## BaLaBS4 [C2/m]
r²SCAN results
mean bond length between the La site and its 3 nearest neighbours: 2.898 Å